First-principles data

| formula | space group | method | result |
|---|---|---|---|
| C9H11ClCu2O10 | Cmcm | HSE | max abs(m) in Cu atomic spheres 0.78 μB |
| MgCrCl4 | C2/c | HSE | max abs(m) in Cr atomic spheres 3.45 μB |